DFT results

r²SCAN predicts that Ni₅Pd₂Pt₂ in C2/m, #12 has a size of the spin moment per nickel atom with spin-orbit interaction included of 0.96 μ_B, a size of the spin moment per palladium atom with spin-orbit interaction included of 0.29 μ_B, a size of the spin moment per platinum atom with spin-orbit interaction included of 0.35 μ_B and a net spin magnetic moment including spin–orbit interaction of 5.67 μB per formula unit.
HSE gives WMoTe₂Se₂ in P6̄m2, #187 a calculated energy gap of 0.62 eV.
r2SCAN+rVV10 shifted to the HSE06 gap predicts that Sr₂HfCl₈ in C2/m, #12 has a refractive index extrapolated to infinite wavelength of 1.76, a high-frequency relative permittivity of 3.10, an optical constant n at 589 nm of 1.79, a birefringence in the long-wavelength limit of 0.043, an optical anisotropy Δn (589 nm) of 0.046 and an Abbe value of 34.
r2SCAN+rVV10 predicts that C₁₄H₃₆Cd₂Cl₈N₆ in P1̄, #2 has a minimum nitrogen–hydrogen bond distance d_min of 1.03 angstrom, a minimum hydrogen–carbon bond distance d_min of 1.09 angstrom, a minimum nitrogen–carbon bond distance d_min of 1.46 angstrom, a minimum hydrogen–chlorine bond distance d_min of 2.20 angstrom and a minimum cadmium–chlorine bond distance d_min of 2.44 angstrom.
r²SCAN predicts that Ba₂Zn₂B₆O₁₃ in P1̄, #2 has a bulk elastic modulus of 63 GPa.
r²SCAN gives Sc₃NiAl₂ in P4/mmm, #123 a ρλ figure of merit along the worst transport axis of 24.7 ×10⁻¹⁶ Ω m².
r2SCAN+U gives CuIr2O6 in P42/mnm a Cu 3d projected DOS at the Fermi level (states/eV per Cu atom) of 0.28, an Ir 5d projected DOS at the Fermi level (states/eV per Ir atom) of 0.68 and an O 2p projected DOS at the Fermi level (states/eV per O atom) of 0.25.
r2SCAN+U+rVV10 gives RbMnInCl₄ in P2₁/m, #11 an average volume per atom of 29.4 Å³/atom.
r2SCAN+rVV10 predicts that AuTeSe in P2/c, #13 has an Au 5d projected DOS at the Fermi level (states/eV per Au atom) of 0.092, a Te 5s projected DOS at the Fermi level (states/eV per Te atom) of 0.018, a Te 5p projected DOS at the Fermi level (states/eV per Te atom) of 0.26 and a Se 4p projected DOS at the Fermi level (states/eV per Se atom) of 0.20.
r²SCAN predicts that TiVSb in I4/mmm, #139 has a Bader volume averaged over Ti sites of 12.2 Å³, a Bader volume averaged over V sites of 13.2 Å³ and a Bader volume averaged over Sb sites of 28.3 Å³.
r2SCAN+rVV10 predicts that calcium chloride (CaCl₂) in Pbcn, #60 has a B/G of 2.86, a longitudinal wave speed cL of 4.68 km s⁻¹, a speed of sound (transverse waves) of 2.29 km s⁻¹, a mean sound velocity vm of 2.57 km s⁻¹, a characteristic Debye temperature Θ of 254 K and a minimum lattice thermal conductivity of 0.57 W m-1 K-1.
r²SCAN gives VNi3Pt3 in P63/m a minimum nickel–platinum bond distance d_min of 2.54 angstrom and a minimum vanadium–platinum bond distance d_min of 2.64 angstrom.
r²SCAN gives Y(SeO₃)F in P2₁/m, #11 an electron DOS effective mass of 2.2 m₀, a Nc at 300 K of 8.2e+19 cm⁻³, an energy distance from the lowest conduction band to the next of 1.02 eV, an effective hole mass of 2.3 m₀, a m*_DOS,h of 4.6 m₀ and a valence-band effective DOS at 300 K of 2.5e+20 cm⁻³.
r2SCAN+SOC predicts that KSrInAs₂ in C2/m, #12 has a valence-band spin-orbit splitting ΔSO of 0.15 eV, a valence-band spin-splitting energy of 0.00 meV, a linear spin-splitting coefficient for holes of 0.00 eV Å, a conduction-electron spin splitting of 0.00 meV and a coefficient α of the linear-in-k spin splitting in the conduction band of 0.00 eV Å.
r²SCAN gives ZrTiCu₂Si₄ in P4mm, #99 a minimum copper–silicon bond distance d_min of 2.38 angstrom, a NN Si–Si separation of 2.57 angstrom, a minimum titanium–silicon bond distance d_min of 2.65 angstrom and a minimum zirconium–silicon bond distance d_min of 2.74 angstrom.
r2SCAN+rVV10 predicts that CaAg₂SiTe₄ in I222, #23 has an Ag 4d projected DOS at the Fermi level (states/eV per Ag atom) of 0.012, a Ca 3d projected DOS at the Fermi level (states/eV per Ca atom) of 0.017, a Si 3p projected DOS at the Fermi level (states/eV per Si atom) of 0.003, a Te 5s projected DOS at the Fermi level (states/eV per Te atom) of 0.00 and a Te 5p projected DOS at the Fermi level (states/eV per Te atom) of 0.034.
r2SCAN+rVV10 predicts that Tl2CaCeSe4 in P2/m has a CBM effective mass of 22.00 m₀.
r2SCAN+U predicts that CrSnF₄ in C2/c, #15 has a calculated smallest valence-to-conduction band separation at the same k-point of 1.91 eV and a bandgap calculated with spin–orbit coupling (SOC) of 1.63 eV.
r²SCAN predicts that Hf6CoAs2 in P-62m has an average volume per atom of 18.6 Å³/atom.
r²SCAN gives CaRhSn2 in Cmcm (remark: metallic, and in good metals electrons carry most of the heat) an electronic thermal conductivity κe at 300 K estimated using the Wiedemann-Franz law of 38 W m-1 K-1, a B/G of 1.95, a longitudinal wave speed cL of 4.23 km s⁻¹, a speed of sound (transverse waves) of 2.33 km s⁻¹, a mean sound velocity vm of 2.60 km s⁻¹, a characteristic Debye temperature Θ of 276 K and a minimum lattice thermal conductivity of 0.63 W m-1 K-1.
r2SCAN+rVV10 gives CH₆BeCl₃P in Pc, #7 a minimum carbon–hydrogen bond distance d_min of 1.09 angstrom, a minimum phosphorus–hydrogen bond distance d_min of 1.39 angstrom and a minimum beryllium–chlorine bond distance d_min of 1.97 angstrom.
r²SCAN gives RbK3P2O7 in C2221 an E_above_hull of 0.0 meV per atom, a cohesion energy of 4.74 eV/atom and a mass density of 2.80 g/cm3.
r²SCAN predicts that Nb3Mo3SnSi in R3 has a volume-normalized absorption cross section of a small nanosphere in water (400–700 nm) of 9.3 μm²/μm³ and a volume-normalized absorption cross section of a small nanosphere in water (700–1350 nm) of 3.4 μm²/μm³.
r²SCAN gives La₄CuGa₃ in P4/mmm, #123 a minimum lanthanum–copper bond distance d_min of 3.18 angstrom and a minimum lanthanum–gallium bond distance d_min of 3.22 angstrom.